Calculated properties

Calculations on KRuF6 [R-3m] with HSE yield a calculated band gap of 3.9 eV.
With HSE, we obtain for C$_9$H$_8$N$_2$O$_7$S [P$\bar{1}$] a calculated band gap of 2.8 eV.
With r²SCAN, we obtain for ScAuAl$_4$Ge$_2$ [R$\bar{3}$m] a calculated band gap of 0.0 eV.
Calculations on Y$_2$CoNi$_3$As$_4$ [P$\bar{4}$m2] with r²SCAN yield a calculated band gap of 0.0 eV.
Calculations on Ag$_2$BiAsS$_4$ [Imma] with HSE yield a calculated band gap of 0.6 eV.
With HSE, we obtain for LiPbF3 [R3c] a calculated band gap of 5.7 eV.
Calculations on PbSnCl$_6$ [R$\bar{3}$] with HSE yield a calculated band gap of 3.5 eV.
With r²SCAN, we obtain for YScIrAg [F$\bar{4}$3m] a calculated band gap of 0.0 eV.
Calculations on KNiScCl6 [P312] with HSE yield a calculated band gap of 4.6 eV.
With HSE, we obtain for GdRh$_3$ [P6$_3$/mmc] a calculated band gap of 0.0 eV.
With r²SCAN, we obtain for Sr$_3$Au$_4$In$_7$ [C2/m] a calculated band gap of 0.0 eV.
With r2SCAN+rVV10, we obtain for C$_{14}$H$_8$I$_2$ [C2/c] a calculated band gap of 2.8 eV.